Task: estimate the HSE result for O-site P in c-In₂O₃ (charge +2, spin 1/2, about C1 symmetry, nucleus: In with 5 O at 2.09 to 2.22 Å and 1 P at 2.64 Å, 2.64 Å from the atom with the most spin) (remark: this charge is never the stable one; the isotropic part lacks core polarization).
Answer: principal ¹¹⁵In hyperfine coupling constant of smallest magnitude 30.3 MHz, intermediate-magnitude principal value of the ¹¹⁵In hyperfine tensor 32.6 MHz and largest-magnitude principal value of the ¹¹⁵In hyperfine tensor 75.0 MHz